{"compound": "orthorhombic Ge2SSe", "space_group": "Pmn2_1, no. 31", "system": "(010) plane strained biaxially by +2.4%", "method": "DFT-LDA", "average volume per atom [Å^3/atom]": 20.9}
{"compound": "orthorhombic SrCaRu2O6", "space_group": "Amm2, no. 38", "system": "uniaxial strain ε = -1% along [010]", "method": "MACE-MPA-0 (machine-learned potential)", "average volume per atom [Å^3/atom]": 12.0}
{"compound": "trigonal SnSiSSe3", "space_group": "P3m1, no. 156", "method": "DFT-LDA", "remark": "doubtful: it includes the strain energy of another functional's geometry", "E_f [eV atom⁻¹]": -0.39}
{"compound": "orthorhombic Sr4Mn5As5", "space_group": "Amm2, no. 38", "method": "DFT (PBE)", "E_f [eV atom⁻¹]": -0.45}
{"compound": "orthorhombic SiGe", "space_group": "Pmma, no. 51", "method": "GFN1-xTB (tight binding)", "softest optical mode frequency at q = 0 (negative if unstable) [1/cm]": 82.80}
{"compound": "cubic perovskite LaAlO3", "system": "(111) plane strained biaxially by -1%", "method": "RPBE+D3", "E_strained − E_unstrained [meV per atom]": 3.282, "average in-plane normal stress (+ tensile, − compressive) [GPa]": -4.512}
{"compound": "monoclinic Ru2Ni2GeSi3", "space_group": "Pm, no. 6", "method": "PET-OMat-S (machine-learned potential)", "softest optical mode frequency at q = 0 (negative if unstable) [1/cm]": 117.2}
{"compound": "cubic NaBaTiBiO6", "space_group": "F-43m, no. 216", "method": "PET-OMAD-S (machine-learned potential)", "average volume per atom [Å^3/atom]": 13.2}
{"compound": "tetragonal Cu2Cd2N", "space_group": "P4/mmm, no. 123", "method": "PET-MAD-S 1.6 (machine-learned potential)", "average volume per atom [Å^3/atom]": 15.1}
{"compound": "BiRuO3", "space_group": "R3c", "system": "at 5 GPa", "method": "CHGNet 0.3.0 (machine-learned potential)", "c44 [GPa]": 36.56, "Poisson's ratio (Voigt–Reuss–Hill average)": 0.430, "polycrystalline longitudinal elastic wave velocity vl [km s⁻¹]": 4.803, "vt (polycrystal) [km s⁻¹]": 1.678, "elastic Debye temperature θD [K]": 246.1}
{"compound": "tetragonal BaAl2TiO6", "space_group": "P4/mmm, no. 123", "method": "r2SCAN meta-GGA", "E_f [eV atom⁻¹]": -2.81}
{"compound": "hexagonal BeF2", "space_group": "P6_222, no. 180", "method": "GLLB-SC", "conduction-band effective mass [m_0]": 0.73}
{"compound": "HfGeO4", "space_group": "Cmmm", "method": "PET-MAD-S 1.6 (machine-learned potential)", "compression modulus [GPa]": 237, "lab value": "HfGeO4 (I41/a): bulk modulus 242 GPa"}
{"compound": "tetragonal PbZnTe2", "space_group": "P-4m2, no. 115", "method": "DFT (PBE)", "ρ [g/cm^3]": 5.730, "mean nearest-neighbour distance [Å]": 2.828, "a-axis lattice constant [Å]": 4.616, "cell parameter along the c axis [Å]": 7.178, "average nearest-neighbor distance at the 4-coordinate Pb site [Å]": 3.156}
{"compound": "monoclinic W2CoZn2O8", "space_group": "C2/c, no. 15", "method": "r2SCAN meta-GGA", "magnetization M [μB per atom]": 0.08}
{"compound": "hexagonal Cu2NiSe3", "space_group": "P-6m2, no. 187", "system": "under 6 GPa", "method": "HSE06 hybrid DFT", "remark": "doubtful: the run may have ended in a false, metastable or unconverged electronic or spin state", "magnetization M [μB per atom]": 0.25}
{"compound": "trigonal PdNi2", "space_group": "P-3m1, no. 164", "method": "DFT (PBEsol)", "average volume per atom [Å^3/atom]": 12.0}
{"compound": "orthorhombic CGeSi4", "space_group": "Imm2, no. 44", "system": "uniaxial strain ε = -1.5% along [100]", "method": "DFT (PBEsol)", "a-axis lattice constant [Å]": 3.533, "b lattice parameter [Å]": 3.606, "cell parameter along the c axis [Å]": 15.57, "ρ [g/cm^3]": 3.297, "mean nearest-neighbour distance [Å]": 2.162, "minimum first-shell distance around Ge [Å]": 2.313}
{"compound": "cubic ZnTe", "space_group": "F-43m, no. 216", "system": "under biaxial strain of +1.5% in the (001) plane, other dimensions fixed", "method": "DFT (PBE)", "remark": "doubtful", "εs": 12.8, "lab value": "unstrained ZnTe (cubic, F-43m): static permittivity 10.4 (300 K)"}
{"compound": "rhombohedral AuBiSSe", "space_group": "R3m, no. 160", "system": "under 3 GPa", "method": "vdW-DF-cx", "average volume per atom [Å^3/atom]": 27.6}
{"compound": "Heusler Co2MnSi", "space_group": "Fm-3m, no. 225", "system": "+2.25% shear, axes [110] and [001]", "method": "WC", "electronic DOS in a window of about ±0.2 eV centered on the Fermi energy [states/eV per atom]": 0.302, "avg. Fermi velocity vF [10⁵ m/s]": 5.134, "electron spin polarization in an energy window around EF [%]": 98.37, "maximum local spin moment [μ_B]": 2.841, "lab value": "unstrained Co2MnSi (Heusler, Fm-3m): ordered moment 3.57 μB (for Mn)"}
{"compound": "hexagonal BiNbSe4", "space_group": "P-6m2, no. 187", "method": "PBE+D3(BJ)", "average volume per atom [Å^3/atom]": 24.1}
{"compound": "rhombohedral MoRh", "space_group": "R-3m, no. 166", "method": "DFT (PBE)", "average volume per atom [Å^3/atom]": 14.9}
{"compound": "tetragonal CO2", "space_group": "P4_32_12, no. 96", "method": "PBE0", "calculated minimum direct band gap [eV]": 9.797}